r2SCAN ΔSCF on r2SCAN+rVV10 geometries run on adsorbate-free Ir (111) facet, I atom (bonded to Si, and to Ir of the surface; one of 2 alike) of intact adsorbed SiH2I2, coverage 0.98 per nm² (remark: not checked against measurements; at best metastable, as a reacted form is lower) finished: core-level I 3d5/2 binding-energy shift (relative to I bonded to Si in gaseous SiH2I2, after adding the adsorbate-free surface's work function) = -0.55 eV, initial-state part of the I 3d5/2 shift (relative to I bonded to Si in gaseous SiH2I2, after adding the adsorbate-free surface's work function) = 2.23 eV, final-state (screening) part of the I 3d5/2 shift (relative to I bonded to Si in gaseous SiH2I2, after adding the adsorbate-free surface's work function) = -2.78 eV
HSE06 ΔSCF on r2SCAN+rVV10 geometries run on hydroxyl-covered (0001) face of alpha-Al2O3 bearing 15.3 bridged OH groups per square nanometre, I atom (in HfI3; bonded to Hf; accepting 2 H bonds from O; one of 3 alike) of the adsorbed product of the step O-H* + HfI4 → O-HfI3* + HI, coverage 0.73 per nm² (remark: not checked against measurements; the product may have lower forms) finished: core-level I 3d5/2 binding-energy shift (relative to I bonded to Hf in gaseous HfI4) = -3.09 eV
PBEsol ΔSCF on r2SCAN+rVV10 geometries run on NiAl(110) (clean surface), I atom (bonded to 2 Ni of the surface; one of 2 alike) of intact adsorbed SiH2I2, coverage 1.08 per nm² (remark: not checked against measurements; partly dissociated, with a bond stretched by over 18%) finished: core-level I 3d5/2 binding-energy shift (relative to I bonded to Si in gaseous SiH2I2, after adding the adsorbate-free surface's work function) = -1.78 eV
PBEsol ΔSCF on r2SCAN+rVV10 geometries run on hydroxylated monoclinic ZrO2(-111), with 4.5 bridging OH per nm², I atom (no bond to the surface; accepting 3 H bonds from O) of reacted SiH2I2 (split into SiH2 (on O and Zr), I (on Zr) and I (with no bond to the surface)), coverage 0.75 per nm² (remark: not checked against measurements; other products may be lower) finished: core-level I 3d5/2 binding-energy shift (relative to I bonded to Si in gaseous SiH2I2) = -3.74 eV
PBEsol ΔSCF on r2SCAN+rVV10 geometries run on hydroxylated monoclinic HfO2(-111) surface (2.3 terminal OH/nm², 2.3 bridging OH/nm²), I atom (in HfI3; bonded to Hf) of reacted HfI4 (split into HfI3 (on Hf and O) and I (on Hf)), coverage 0.76 per nm² (remark: not checked against measurements; other products may be lower) finished: core-level I 3d5/2 binding-energy shift (relative to I bonded to Hf in gaseous HfI4) = -2.02 eV
r2SCAN ΔSCF on r2SCAN+rVV10 geometries run on bare TiSi2 (001) substrate (C54 phase), I atom (bonded to Si, and to Ti of the surface; one of 2 alike) of intact adsorbed SiH2I2, coverage 0.64 per nm² (remark: not checked against measurements; the thin slab distorts; the surface is metastable, as it has a lower form; at best metastable, as a reacted form is lower) finished: core-level I 3d5/2 binding-energy shift (relative to I bonded to Si in gaseous SiH2I2, after adding the adsorbate-free surface's work function) = -2.02 eV, initial-state part of the I 3d5/2 shift (relative to I bonded to Si in gaseous SiH2I2, after adding the adsorbate-free surface's work function) = 0.82 eV, final-state (screening) part of the I 3d5/2 shift (relative to I bonded to Si in gaseous SiH2I2, after adding the adsorbate-free surface's work function) = -2.84 eV
HSE06 ΔSCF on r2SCAN+rVV10 geometries run on adsorbate-free Si(100) with buckled Si-Si dimers in a p(2×2) arrangement, I atom (bonded to Si; one of 3 alike) of intact adsorbed SiI4, coverage 0.85 per nm² (remark: not checked against measurements; at best metastable, as a reacted form is lower; less sure, as electrons probably drifted into a level that the hole pulls down) finished: core-level I 3d5/2 binding-energy shift (relative to I bonded to Si in gaseous SiI4) = -1.16 eV
r2SCAN ΔSCF on r2SCAN+rVV10 geometries run on β-Si3N4(0001) surface with 6.0 NH2 and 6.0 NH groups per nm², I atom (in HfI3; bonded to Hf; accepting an H bond from N; one of 3 alike) of the adsorbed product of the step N-H* + HfI4 → N-HfI3* + HI, coverage 0.67 per nm² (remark: not checked against measurements; the product may have lower forms) finished: core-level I 3d5/2 binding-energy shift (relative to I bonded to Hf in gaseous HfI4) = -3.89 eV, initial-state part of the I 3d5/2 shift (relative to I bonded to Hf in gaseous HfI4) = -3.02 eV, final-state (screening) part of the I 3d5/2 shift (relative to I bonded to Hf in gaseous HfI4) = -0.87 eV
RPBE ΔSCF on r2SCAN+rVV10 geometries run on pristine NiSi(010) in the Pnma setting with b as the smallest lattice parameter, I atom (bonded to Si and Ni of the surface; one of 2 alike) of reacted SiI4 (split into I2Si (on Ni and Si) and 2 × I (on Ni and Si)), coverage 0.89 per nm² (remark: not checked against measurements; the thin slab distorts; the surface is metastable, as it has a lower form; other products may be lower) finished: core-level I 3d5/2 binding-energy shift (relative to I bonded to Si in gaseous SiI4, after adding the adsorbate-free surface's work function) = -2.34 eV
RPBE ΔSCF on r2SCAN+rVV10 geometries run on Ru(0001) slab with an ordered (2×2) overlayer of O adatoms in threefold hcp positions (¼ monolayer), I atom (bonded to 3 Ru of the surface; one of 3 alike) of reacted TiI4 (split into ITi (on O and Ru) and 3 × I (on Ru)), coverage 0.99 per nm² (remark: not checked against measurements; other products may be lower) finished: core-level I 3d5/2 binding-energy shift (relative to I bonded to Ti in gaseous titanium tetraiodide, after adding the adsorbate-free surface's work function) = -1.30 eV
RPBE ΔSCF on r2SCAN+rVV10 geometries run on RuAl(110) (clean surface), I atom (in I3Ti; bonded to Ti, and to Al and 2 Ru of the surface) of reacted TiI4 (split into I3Ti (on Al and Ru) and I (on Al and Ru)), coverage 1.00 per nm² (remark: not checked against measurements; other products may be lower) finished: core-level I 3d5/2 binding-energy shift (relative to I bonded to Ti in gaseous titanium tetraiodide, after adding the adsorbate-free surface's work function) = -1.59 eV
RPBE ΔSCF on r2SCAN+rVV10 geometries run on bare Cu(111), I atom (bonded to Zr, and to 3 Cu of the surface; one of 2 alike) of intact adsorbed ZrI4, coverage 1.14 per nm² (remark: not checked against measurements) finished: core-level I 3d5/2 binding-energy shift (relative to I bonded to Zr in gaseous ZrI4, after adding the adsorbate-free surface's work function) = -1.68 eV
r2SCAN ΔSCF on r2SCAN+rVV10 geometries run on Mo(110), with half a layer of O in threefold hollows (2×1), I atom (bonded to Hf, and to 3 Mo of the surface) of intact adsorbed HfI4, coverage 0.89 per nm² (remark: not checked against measurements) finished: core-level I 3d5/2 binding-energy shift (relative to I bonded to Hf in gaseous HfI4, after adding the adsorbate-free surface's work function) = -1.42 eV, initial-state part of the I 3d5/2 shift (relative to I bonded to Hf in gaseous HfI4, after adding the adsorbate-free surface's work function) = 0.95 eV, final-state (screening) part of the I 3d5/2 shift (relative to I bonded to Hf in gaseous HfI4, after adding the adsorbate-free surface's work function) = -2.37 eV